DFT results

LiLa₂NTe₂ (Ibam, No. 72) | PBE | heat of formation: -1.5 eV per atom
KSiBS₄ (I222, No. 23) | r2SCAN | density ρ: 2.06 g/cm3 | energy relative to the most stable decomposition products: -8 meV atom⁻¹ | energy of cohesion: 4.28 eV per atom